We ran HSE06 on r2SCAN geometries on a Zn atom (bonded to 5 O at 2.03 to 2.18 Å) in a-InGaZnO4 cooled at a rate of 3 × 10¹² K/s (defect-free, quenched sample 8) (remark: such values missed their lab check; a learned potential made the glass) and found that its ⁶⁷Zn C_Q is 22.6 MHz.